Calculated properties

[r2SCAN+rVV10] H/InN(000-1), reaction GaCH3(g) + H* → GaH(CH3)* (insertion in a surface bond) at a surface N atom, H coverage of 3/4 monolayer, surface supercell of 1.30 nm²: Ga-N distance at the transition state (a bond that the reaction forms) = 3.16 Å, Ga-H distance at the transition state (a bond that the reaction forms) = 1.76 Å, N-H distance at the transition state (a bond that the reaction breaks) = 1.57 Å, lower bound on the transition state's imaginary frequency = 1120 cm-1